Computed values

low-density non-crystalline InGaZnO4 (mass density 5.53 g/cm³), Zn atom (neighbours O at 1.94, 1.99 and 2.02 Å; H at 1.65 Å; nearest metal Zn at 2.92 Å; 1.65 Å from the defect) at interstitial H (charge -1; as H on metal; nearest metals Zn at 1.7 Å, Zn at 1.7 Å, Ga at 3.3 Å, Zn at 3.5 Å and In at 3.7 Å) / HSE06 on r²SCAN geometries (remark: such values missed their lab check; a learned potential made the glass; usually not the lowest form at this charge) / ⁶⁷Zn quadrupolar coupling constant C_Q: -11.1 MHz / quadrupolar asymmetry: 0.65